Simulation summary

- amorphous phase of Ta₂O₅, reaction Ta-O + H2O → Ta-OH + H-O of one molecule with one Ta-O bond, at one 1.81 Å bond picked as typical, with the attacked Ta bonded to 5 O, and the leaving O to 2 Ta at an angle of 141° to the bond, in the product: r²SCAN+rVV10 (remark: a learned potential made the glass; the attacked bond doesn't fully break) interatomic distance from the attacked Ta center to the leaving-group O 2.02 Å, Ta(attacked)–O(molecule) distance 1.87 Å, distance between the O of the molecule and the transferred H 3.42 Å, distance between the leaving O and the transferred H 0.97 Å